compound	space group	case	method	result
tetragonal Ta2W2Al	I4/mmm	-	r2SCAN+rVV10	average DOS within approximately ±0.2 eV of the Fermi level 0.704 states/eV per atom
Nb2CuGe	P4/mmm	-	N12	average DOS within approximately ±0.2 eV of the Fermi level 0.424 states/eV per atom; average Fermi velocity 5.343 10⁵ m/s
tetragonal CdNi2AuN	P4/mmm	-	r2SCAN+rVV10	average DOS within approximately ±0.2 eV of the Fermi level 0.692 states/eV per atom
tetragonal ScTiO	P4/nmm	-	LAK	average DOS within approximately ±0.2 eV of the Fermi level 0.740 states/eV per atom
tetragonal NbMoN	P4/nmm	+2% biaxial strain in the (001) plane, other dimensions held	LDA	average DOS within approximately ±0.2 eV of the Fermi level 0.339 states/eV per atom; strain energy per atom 22.99 meV per atom; mean biaxial stress (tension positive) 14.52 GPa
TiZnAl	Immm	-	GGA-PBEsol	average DOS within approximately ±0.2 eV of the Fermi level 0.394 states/eV per atom; GH 89.11 GPa; Hill Young's modulus EH 213.9 GPa; direction-averaged ωp 2.444 eV; ⟨ρλ⟩ (orientational average) 28.22 10⁻¹⁶ Ω m²; VRH Poisson's ratio 0.200
1T-TaS2	P-3m1	+1.2% biaxial strain in the (0001) plane	LDA	average DOS within approximately ±0.2 eV of the Fermi level 0.512 states/eV per atom; average Fermi velocity 5.238 10⁵ m/s; strain energy per atom 3.637 meV per atom; mean biaxial stress (tension positive) 2.450 GPa
tetragonal Ti2GeAsTe2	P-4m2	on the lattice of Ti2SiAsTe2	SCAN+rVV10	average DOS within approximately ±0.2 eV of the Fermi level 0.337 states/eV per atom